Computed values

Calculations on In2GaBi3 in C222 (+1.6% biaxial strain in the (100) plane) with DFT (PBEsol) yield a N(E) within ~0.4 eV of EF of 0.374 states/eV per atom and an average of the two in-plane principal stresses (tension taken as positive) of 1.045 GPa.

With DFT (PBE), we obtain for CoNi5Al6 in P2/m, No. 10 (-2.4% biaxial strain in the (001) plane) a N(E) within ~0.4 eV of EF of 0.487 states/eV per atom, a DOS spin polarization near EF of 0.28 %, a maximum spin magnetic moment on a single atom of 0.136 μ_B, a strain energy of 9.019 meV/atom and an average of the two in-plane principal stresses (tension taken as positive) of -5.189 GPa.